Computed values

We ran r2SCAN+rVV10 on BaSr3Pd (Pmn2_1) and found that its field gradient Vzz (Ba) is -4.72 ×10²¹ V/m², its field gradient's asymmetry (Ba) is 0.06, its quadrupole coupling size (Ba) is 27.0 MHz, its highest NQR line (Ba) is 13.5 MHz, its field gradient Vzz (Pd) is 3.33 ×10²¹ V/m² and its field gradient's asymmetry (Pd) is 0.45.

We ran r2SCAN with HSE06 band edges on interstitial Ba in Ba2ZnO3 (C2/c) (in the growth that favours it most) (remark: further charges may be stable) and found that its formation energy with Fermi level at valence band top (charge +2) is -1.21 eV and its formation energy with Fermi level at valence band top (charge 0) is 6.03 eV.

We ran r2SCAN with spin–orbit coupling on CrNi2Pd6 (C2/m) and found that its orbital moments (spins along b, Cr) is 0.023 μB, its orbital moments (spins along [0.61 0 1], Cr) is 0.026 μB and its orbital moments (spins along [0.61 0 1], Ni) is 0.079 μB.

When a neutral Sb vacancy in Ni2HfSb (P6_3/mmc) (antimony chemical potential at its upper limit) is calculated with r²SCAN (remark: ends as Ni on Sb's site, 4.1 Å from a vacancy of Ni), the formation energy is 2.05 eV.